* beta-Si3N4, Ti_Si-V_N pair, defect charge +1, at the N position coordinated by 3 silicon atoms at 1.73 Å: r2SCAN meta-GGA (remark: such values missed their lab check) initial-state N 1s BE shift vs. pristine bulk (one atom, 2.2 Å from defect center) 0.66 eV, N 1s ΔBE (initial state, defective minus perfect crystal, 2-atom average at 2.3 Å from the defect center) 0.46 eV, initial-state N 1s BE shift vs. pristine bulk (one atom, 2.6 Å from defect center) 1.27 eV, N 1s ΔBE (initial state, defective minus perfect crystal, 2-atom average at 2.9 Å from the defect center) 0.80 eV, N 1s ΔBE (initial state, defective minus perfect crystal, 2-atom average at 3.1 Å from the defect center) 0.68 eV, N 1s ΔBE (initial state, defective minus perfect crystal, 2-atom average at 3.4 Å from the defect center) 0.71 eV